DFT results

Ca4Ag2Ga (space group R-3m), (0001) surface, 8.3 Å film / HSE06 / work function 2.8 eV
yttrium gallium telluride Y2GaTe (space group R-3m), (10-10) surface, 9.3 Å thick film / HSE06 / work function 3.2 eV
BaZn2Si2 (space group I4/mmm), (100) surface, 6.7 Å film / HSE06 / work function 3.5 eV
zinc molybdenum fluoride ZnMoF6 (space group R-3), (11-20) surface, 13.0 Å thick film / PBEsol / work function 5.6 eV
intermetallic Zr3Ir2PdAl3, film with its surfaces parallel to the (10-10) planes, ~12 Å thick, indexed on the ordered crystal's axes, outermost Zr replaced by Hf / PBEsol / work function 4.2 eV
CoVS3 (space group P21/m), (100) surface, 5.8 Å film / r2SCAN / work function 5.8 eV
yttrium cobalt aluminum carbide YCo2AlC (space group Cmcm), (100) surface, 5.7 Å thick film / HSE06 / work function 4.2 eV
Ca2LaAg2Ge2, (11-20) film, about 11 Å thick (on the ordered crystal's own axes), with Cu for the outermost Ag / vdW-DF-cx / work function 2.7 eV